DFT results

compound & space group & case & method & remark & result \\
\hline
3R-WS2 & R3m & sheet, 1 layer & PBE+rVV10L & doubtful & directionally averaged hole effective mass (harmonic mean) 0.402 mₑ \\
SnGeS4 & I41/a & sheet, 3 layers & r2SCAN+D3(BJ) & doubtful & directionally averaged hole effective mass (harmonic mean) 0.844 mₑ \\
tetradymite-type Sb$_{2}$SeTe$_{2}$ & - & nanosheet, 2-layer slab & RPBE+D3(BJ) & doubtful & directionally averaged hole effective mass (harmonic mean) 0.210 mₑ \\
β-GaS & - & nanosheet, 1-layer-thick film & r2SCAN+D3(BJ) & doubtful & directionally averaged hole effective mass (harmonic mean) 3.110 mₑ \\
MgZnCd2O4 & Pm & - & DFT-PBEsol & - & directionally averaged hole effective mass (harmonic mean) 0.375 mₑ; VRH shear modulus G 27.10 GPa; E$_{VRH}$ 75.50 GPa; ω$_{max}$(Γ) of the simulation cell 535.5 1/cm; MgZn$_{3}$O$_{4}$–MgCd$_{3}$O$_{4}$ mixing energy (Pm endmembers as reference) -1.246 meV/atom; isotropic Poisson ratio (VRH) 0.393 \\
CsSrI$_{2}$Cl & Pm & - & DFT-PBEsol & doubtful & directionally averaged hole effective mass (harmonic mean) 1.329 mₑ \\
BiSbSeS$_{2}$ & - & nanosheet & DFT-PBE & - & directionally averaged hole effective mass (harmonic mean) 1.761 mₑ; ΔE$_{mix}$ vs. isostructural 2D BiSbS$_{3}$ and 2D BiSbSe$_{3}$ 4.752 meV/atom \\
Cd4ZnS5 & Cm & - & DFT-PBEsol & - & directionally averaged hole effective mass (harmonic mean) 0.310 mₑ \\
InS & P6$_{3}$/mmc & nanosheet, 3-layer slab & DFT-PBEsol & - & directionally averaged hole effective mass (harmonic mean) 3.556 mₑ \\
LaSiGeTaO$_{8}$ & I$\bar{4}$m2 & - & DFT-PBEsol & doubtful & directionally averaged hole effective mass (harmonic mean) 0.964 mₑ \\
SnO & Pmn21 & sheet, 1 layer & rev-vdW-DF2 & - & directionally averaged hole effective mass (harmonic mean) 0.992 mₑ \\
Sb4Se5S & Pmn21 & - & PBE+D3(BJ) & - & directionally averaged hole effective mass (harmonic mean) 0.974 mₑ; Sb$_{2}$Se$_{3}$–Sb$_{2}$S$_{3}$ mixing energy (Pnma endmembers as reference) 3.586 meV/atom \\
rorisite (CaFCl) & P4/nmm & - & DFT-PBE & doubtful & directionally averaged hole effective mass (harmonic mean) 6.983 mₑ \\
pyrochlore Lu2Zr2O7 & Fd-3m & - & PW91 & - & directionally averaged hole effective mass (harmonic mean) 1.211 mₑ \\
ordered SnS$_{0.75}$Se$_{1.25}$ & Pm & - & rev-vdW-DF2 & - & directionally averaged hole effective mass (harmonic mean) 0.721 mₑ \\
CaH$_{4}$CdO$_{4}$ & P2/m & - & PBE+D3(BJ) & doubtful & directionally averaged hole effective mass (harmonic mean) 1.232 mₑ \\
CdTeMoO$_{6}$ & P$\bar{4}$2$_{1}$m & nanosheet, 2-layer slab & rev-vdW-DF2 & - & directionally averaged hole effective mass (harmonic mean) 2.067 mₑ \\
Ti$_{3}$VO$_{8}$ & Cm & - & DFT-PBE & doubtful & directionally averaged hole effective mass (harmonic mean) 4.387 mₑ \\
ordered W$_{0.5}$Mo$_{0.5}$SSe & Pm & nanosheet, 1-layer-thick film & GLLB-SC & - & directionally averaged hole effective mass (harmonic mean) 0.494 mₑ \\
ordered Cd$_{0.4}$Zn$_{0.6}$S$_{0.6}$Se$_{0.4}$ & R3m & - & DFT (LDA) & - & directionally averaged hole effective mass (harmonic mean) 0.291 mₑ; VRH shear modulus G 24.90 GPa; E$_{VRH}$ 66.94 GPa; elastic constant C$_{11}$ 105.2 GPa; elastic constant C$_{12}$ 56.91 GPa \\
Bi4O4IBr3 & Pm & - & DFT-r2SCAN & doubtful & directionally averaged hole effective mass (harmonic mean) 1.154 mₑ \\
ordered Mo$_{0.5}$W$_{0.5}$Se$_{3}$ & P4cc & - & PBE+D3(BJ) & doubtful: the gap is so narrow that the bands may be inverted & directionally averaged hole effective mass (harmonic mean) 0.534 mₑ \\
AuBr & P4$_{2}$/ncm & nanosheet, 1-layer-thick film & r2SCAN+D3(BJ) & doubtful & directionally averaged hole effective mass (harmonic mean) 0.523 mₑ \\
Sn2PtS3Se3 & Cm & - & rVV10 & - & directionally averaged hole effective mass (harmonic mean) 0.369 mₑ \\